r2SCAN meta-GGA predicts that tetragonal FeGa5 (I4/mcm) has a cell volume per atom of 16.0 Å³/atom.

r2SCAN meta-GGA gives monoclinic YSc2 (Cm) a cell volume per atom of 27.8 Å³/atom.

r2SCAN meta-GGA gives tetragonal NdNi9In2 (P4/mbm) a cell volume per atom of 13.6 Å³/atom.

r2SCAN+U predicts that monoclinic Bi3FeCr2O12 (C2/c) has a cell volume per atom of 13.4 Å³/atom.